Simulation summary

1. amorphous SiO2 with 4.1 OH per nm², reaction [C8H11O2Si]* + Ru(tmm)(CO)3 → [C8H11O2Si]Ru(tmm)(CO)2* + CO (Ru(tmm)(CO)3 = tricarbonyl(trimethylenemethane)ruthenium) at a full inhibitor layer of trimethoxy(phenyl)silane (bound by SiPh(OMe)3 + H* → SiC8H11O2* + CH4O; 2.1 per nm²), less one molecule per cell,, 1.45 nm² cell: r2SCAN+rVV10 (remark: an unconfirmed saddle; one patch of a glass that a learned potential made; the reference layer relaxed to a lower form; the slab has a lower form) reacting Ru-O distance at the transition state 2.78 Å, reacting Ru-C distance at the transition state 2.79 Å
2. clean (0001) facet of Ru, reaction RuO4 → RuO3* + O* at a full inhibitor layer of acetic acid (bound by AcOH → C2H3O2* + ½ H2; 7.6 per nm²), less one molecule per cell,, surface cell area 1.57 nm²: r2SCAN+rVV10 shorter reacting Ru–O bond distance at the saddle point 1.88 Å, longer forming-or-breaking Ru-O distance at the TS 2.25 Å, reacting Ru-Ru distance at the TS 2.73 Å